W2Ti2S3Te5 in P3m1; rVV10; enthalpy of formation: -0.52 eV per atom